Simulation summary

When an O atom (bonded to 1 In, 1 Ga and 1 Zn; 3.20 Å from the defect) at interstitial H (charge -1; as a hydroxyl; nearest metals Zn at 2.4 Å, In at 2.6 Å, In at 3.0 Å, Ga at 3.2 Å and Ga at 3.2 Å) in low-density a-InGaZnO4 model with ρ = 5.24 g·cm⁻³ is calculated with HSE06 on r2SCAN geometries (remark: such values missed their lab check; a learned potential made the glass; metals trap two of the electrons, and in HSE06 such forms are almost never as stable as charge +1; includes a lasting rearrangement of the glass), the electric quadrupole coupling constant C_Q of the O-17 nucleus is 5.31 MHz.